Computed values

| formula | system | functional | remark | result |
|---|---|---|---|---|
| gaseous BH3(py) | name: trihydrido(pyridine)boron | binary-encounter-Bethe (BEB) theory on G0W0 levels//ωB97X-D3(BJ) | not checked against measurements | electron-impact ionization rate coefficient (Maxwellian electrons, kT = 2 eV) 4.1e-16 m³/s; electron-impact ionization rate coefficient (Maxwellian electrons, kT = 3 eV) 3.4e-15 m³/s; electron-impact ionization rate coefficient (Maxwellian electrons, kT = 5 eV) 2.2e-14 m³/s; electron-impact ionization rate coefficient (Maxwellian electrons, kT = 10 eV) 1.1e-13 m³/s |
| gaseous BH(PH3) | name: hydrido(phosphine)boron | binary-encounter-Bethe (BEB) theory on G0W0 levels//ωB97X-D3(BJ) | not checked against measurements | electron-impact ionization rate coefficient (Maxwellian electrons, kT = 2 eV) 7.8e-16 m³/s; electron-impact ionization rate coefficient (Maxwellian electrons, kT = 3 eV) 4e-15 m³/s; electron-impact ionization rate coefficient (Maxwellian electrons, kT = 5 eV) 1.8e-14 m³/s; electron-impact ionization rate coefficient (Maxwellian electrons, kT = 10 eV) 7.2e-14 m³/s |
| gaseous Ru(CO)3(CNMe) | name: tricarbonyl(methyl isocyanide)ruthenium | binary-encounter-Bethe (BEB) theory on G0W0 levels//ωB97X-D3(BJ) | not checked against measurements | electron-impact ionization rate coefficient (Maxwellian electrons, kT = 2 eV) 1.3e-15 m³/s; electron-impact ionization rate coefficient (Maxwellian electrons, kT = 3 eV) 7.2e-15 m³/s; electron-impact ionization rate coefficient (Maxwellian electrons, kT = 5 eV) 3.6e-14 m³/s; electron-impact ionization rate coefficient (Maxwellian electrons, kT = 10 eV) 1.6e-13 m³/s |
| gaseous Ni(dmae)2 | name: bis(2-dimethylaminoethoxo)nickel | binary-encounter-Bethe (BEB) theory on Hartree-Fock orbitals with an ωB97M-V threshold | not checked against measurements | electron-impact ionization rate coefficient (Maxwellian electrons, kT = 2 eV) 9.2e-16 m³/s; electron-impact ionization rate coefficient (Maxwellian electrons, kT = 3 eV) 5.6e-15 m³/s; electron-impact ionization rate coefficient (Maxwellian electrons, kT = 5 eV) 3.3e-14 m³/s; electron-impact ionization rate coefficient (Maxwellian electrons, kT = 10 eV) 1.8e-13 m³/s |
| gaseous BMe2(OH2) | name: aquadimethylboron | binary-encounter-Bethe (BEB) theory on G0W0 levels//ωB97X-D3(BJ) | not checked against measurements | electron-impact ionization rate coefficient (Maxwellian electrons, kT = 2 eV) 1.1e-15 m³/s; electron-impact ionization rate coefficient (Maxwellian electrons, kT = 3 eV) 5e-15 m³/s; electron-impact ionization rate coefficient (Maxwellian electrons, kT = 5 eV) 2.2e-14 m³/s; electron-impact ionization rate coefficient (Maxwellian electrons, kT = 10 eV) 9.4e-14 m³/s |
| gaseous GaMe2Cl | name: chlorodimethylgallium | binary-encounter-Bethe (BEB) theory on G0W0 levels//ωB97X-D3(BJ) | not checked against measurements | electron-impact ionization rate coefficient (Maxwellian electrons, kT = 2 eV) 2.7e-16 m³/s; electron-impact ionization rate coefficient (Maxwellian electrons, kT = 3 eV) 2.5e-15 m³/s; electron-impact ionization rate coefficient (Maxwellian electrons, kT = 5 eV) 1.7e-14 m³/s; electron-impact ionization rate coefficient (Maxwellian electrons, kT = 10 eV) 9.1e-14 m³/s |
| gaseous GaH3(py) | name: trihydrido(pyridine)gallium | binary-encounter-Bethe (BEB) theory on G0W0 levels//ωB97X-D3(BJ) | not checked against measurements | electron-impact ionization rate coefficient (Maxwellian electrons, kT = 2 eV) 5e-16 m³/s; electron-impact ionization rate coefficient (Maxwellian electrons, kT = 3 eV) 3.9e-15 m³/s; electron-impact ionization rate coefficient (Maxwellian electrons, kT = 5 eV) 2.4e-14 m³/s; electron-impact ionization rate coefficient (Maxwellian electrons, kT = 10 eV) 1.2e-13 m³/s |
| gaseous MeCp | name: methylcyclopentadienyl radical | binary-encounter-Bethe (BEB) theory on Hartree-Fock orbitals with an ωB97M-V threshold | not checked against measurements; its ionization threshold is unsure | electron-impact ionization rate coefficient (Maxwellian electrons, kT = 2 eV) 6.3e-16 m³/s |
| gaseous BiBr | name: bismuth monobromide | binary-encounter-Bethe (BEB) theory on G0W0 levels//ωB97X-D3(BJ) | not checked against measurements | electron-impact ionization rate coefficient (Maxwellian electrons, kT = 2 eV) 8.1e-16 m³/s; electron-impact ionization rate coefficient (Maxwellian electrons, kT = 3 eV) 5e-15 m³/s; electron-impact ionization rate coefficient (Maxwellian electrons, kT = 5 eV) 2.4e-14 m³/s; electron-impact ionization rate coefficient (Maxwellian electrons, kT = 10 eV) 9.7e-14 m³/s |
| gaseous Mo(C2H4)(CO)2 | name: dicarbonyl(ethylene)molybdenum | binary-encounter-Bethe (BEB) theory on G0W0 levels//ωB97X-D3(BJ) | not checked against measurements | electron-impact ionization rate coefficient (Maxwellian electrons, kT = 2 eV) 1.4e-15 m³/s; electron-impact ionization rate coefficient (Maxwellian electrons, kT = 3 eV) 7.6e-15 m³/s; electron-impact ionization rate coefficient (Maxwellian electrons, kT = 5 eV) 3.6e-14 m³/s; electron-impact ionization rate coefficient (Maxwellian electrons, kT = 10 eV) 1.5e-13 m³/s |
| gaseous Cu(NMe2) | name: (dimethylamido)copper | binary-encounter-Bethe (BEB) theory on G0W0 levels//ωB97X-D3(BJ) | not checked against measurements | electron-impact ionization rate coefficient (Maxwellian electrons, kT = 2 eV) 7.8e-16 m³/s; electron-impact ionization rate coefficient (Maxwellian electrons, kT = 3 eV) 4.3e-15 m³/s; electron-impact ionization rate coefficient (Maxwellian electrons, kT = 5 eV) 2.2e-14 m³/s; electron-impact ionization rate coefficient (Maxwellian electrons, kT = 10 eV) 9.8e-14 m³/s |
| gaseous ZnMe(SiH3) | name: methyl(silyl)zinc | binary-encounter-Bethe (BEB) theory on G0W0 levels//ωB97X-D3(BJ) | not checked against measurements | electron-impact ionization rate coefficient (Maxwellian electrons, kT = 2 eV) 3.7e-16 m³/s; electron-impact ionization rate coefficient (Maxwellian electrons, kT = 3 eV) 2.8e-15 m³/s; electron-impact ionization rate coefficient (Maxwellian electrons, kT = 5 eV) 1.7e-14 m³/s; electron-impact ionization rate coefficient (Maxwellian electrons, kT = 10 eV) 8.5e-14 m³/s |
| gaseous LaH(iPr)2 | name: hydridodiisopropyllanthanum | binary-encounter-Bethe (BEB) theory on Hartree-Fock orbitals with an ωB97M-V threshold | not checked against measurements | electron-impact ionization rate coefficient (Maxwellian electrons, kT = 2 eV) 1.7e-15 m³/s; electron-impact ionization rate coefficient (Maxwellian electrons, kT = 3 eV) 9e-15 m³/s; electron-impact ionization rate coefficient (Maxwellian electrons, kT = 5 eV) 4.3e-14 m³/s; electron-impact ionization rate coefficient (Maxwellian electrons, kT = 10 eV) 1.9e-13 m³/s |
| gaseous FeCpEt(CO) | name: carbonyl(cyclopentadienyl)(ethyl)iron | binary-encounter-Bethe (BEB) theory on Hartree-Fock orbitals with an ωB97M-V threshold | not checked against measurements; a ground state's spin is unsure | electron-impact ionization rate coefficient (Maxwellian electrons, kT = 2 eV) 8.8e-16 m³/s; electron-impact ionization rate coefficient (Maxwellian electrons, kT = 3 eV) 5.3e-15 m³/s |
| gaseous NiO(OH) | name: hydroxooxonickel | binary-encounter-Bethe (BEB) theory on G0W0 levels//ωB97X-D3(BJ) | not checked against measurements | electron-impact ionization rate coefficient (Maxwellian electrons, kT = 2 eV) 9.9e-17 m³/s; electron-impact ionization rate coefficient (Maxwellian electrons, kT = 3 eV) 9.7e-16 m³/s; electron-impact ionization rate coefficient (Maxwellian electrons, kT = 5 eV) 7.1e-15 m³/s; electron-impact ionization rate coefficient (Maxwellian electrons, kT = 10 eV) 4e-14 m³/s |
| gaseous Al(iPr) | name: isopropylaluminium | binary-encounter-Bethe (BEB) theory on G0W0 levels//ωB97X-D3(BJ) | not checked against measurements | electron-impact ionization rate coefficient (Maxwellian electrons, kT = 2 eV) 9.9e-16 m³/s; electron-impact ionization rate coefficient (Maxwellian electrons, kT = 3 eV) 5.4e-15 m³/s; electron-impact ionization rate coefficient (Maxwellian electrons, kT = 5 eV) 2.6e-14 m³/s; electron-impact ionization rate coefficient (Maxwellian electrons, kT = 10 eV) 1.1e-13 m³/s |
| gaseous WOI | name: iodooxotungsten | binary-encounter-Bethe (BEB) theory on G0W0 levels//ωB97X-D3(BJ) | not checked against measurements | electron-impact ionization rate coefficient (Maxwellian electrons, kT = 2 eV) 6e-16 m³/s; electron-impact ionization rate coefficient (Maxwellian electrons, kT = 3 eV) 4.3e-15 m³/s; electron-impact ionization rate coefficient (Maxwellian electrons, kT = 5 eV) 2.4e-14 m³/s; electron-impact ionization rate coefficient (Maxwellian electrons, kT = 10 eV) 1e-13 m³/s |
| gaseous SnMe | name: methyltin | binary-encounter-Bethe (BEB) theory on G0W0 levels//ωB97X-D3(BJ) | not checked against measurements | electron-impact ionization rate coefficient (Maxwellian electrons, kT = 2 eV) 1.4e-15 m³/s; electron-impact ionization rate coefficient (Maxwellian electrons, kT = 3 eV) 6.2e-15 m³/s; electron-impact ionization rate coefficient (Maxwellian electrons, kT = 5 eV) 2.5e-14 m³/s; electron-impact ionization rate coefficient (Maxwellian electrons, kT = 10 eV) 8.9e-14 m³/s |
| gaseous PbF2 | name: lead difluoride | binary-encounter-Bethe (BEB) theory on G0W0 levels//ωB97X-D3(BJ) | not checked against measurements; too low, as an outer core shell is left out | electron-impact ionization rate coefficient (Maxwellian electrons, kT = 2 eV) 6.5e-17 m³/s; electron-impact ionization rate coefficient (Maxwellian electrons, kT = 3 eV) 7.4e-16 m³/s; electron-impact ionization rate coefficient (Maxwellian electrons, kT = 5 eV) 6e-15 m³/s; electron-impact ionization rate coefficient (Maxwellian electrons, kT = 10 eV) 3.6e-14 m³/s |